{"formula": "a-Si₃N₄ (F: 4.3 nm⁻², NH: 4.3 nm⁻²)", "case": "reaction N-H* + HfCl4 → N-HfCl3* + HCl, cell footprint 1.16 nm², gas pressure set to 10 Pa", "xc": "transition-state theory on rev-vdW-DF2//r2SCAN+rVV10", "remark": "not checked against measurements; its edge-sharing tetrahedra may be unusually reactive; one patch of a glass that a learned potential made; the slab has a lower form; with estimated vibrations", "Arrhenius activation energy of desorption of the gaseous product (250 °C) [eV]": 0.28, "log10 of the rate constant of desorption of the gaseous product in s⁻¹ (250 °C)": 12.1}
{"formula": "amorphous SiO2 with 4.1 OH per nm²", "case": "reaction O-H* + Hf(OiPr)4 → O-Hf(OiPr)3* + iPrOH (Hf(OiPr)4 = tetraisopropoxohafnium) at a full inhibitor layer of (dimethylamino)trimethylsilane (bound by SiMe3(NMe2) + H* → SiC3H9* + C2H7N; 2.8 per nm²), less one molecule per cell,, 1.45 nm² cell, gas at 10 Pa", "xc": "transition-state theory on optB88-vdW//r2SCAN+rVV10", "remark": "not checked against measurements; one patch of a glass that a learned potential made; the slab has a lower form; with estimated vibrations", "Arrhenius activation energy of desorption of the gaseous product (250 °C) [eV]": 1.02, "log10 of the rate constant of desorption of the gaseous product in s⁻¹ (250 °C)": 7.8}